Computed values

Compound & Space group & Case & Theory & Remark & Substitution energy E_sub [eV] \\
\hline
RbLiCrO4 & P6_3 & Hg replacing Li, site fraction 1/6 & vdW-DF2 & doubtful: it includes the strain energy of another functional's geometry & 5.22 \\
MgO & - & Au replacing Mg, site fraction 1/16 & SevenNet-0+D3(BJ) (machine-learned potential) & - & 6.91 \\